Calculations on CaCu2Al [R-3m] with PET-OMAD-S (machine-learned potential) yield an energy of formation of -0.24 eV/atom.
Calculations on SrIrZn2 [Cm] with r2SCAN+rVV10 yield a volume of 21.7 Å³/atom.
Calculations on ordered Ge0.1Si0.9 [R3m] with HSE yield a calculated band gap of 1.07 eV.
Calculations on Mg2CdZnSe4 [Cm] with r²SCAN yield a hole mass (harmonic mean over directions) of 0.456 m_e.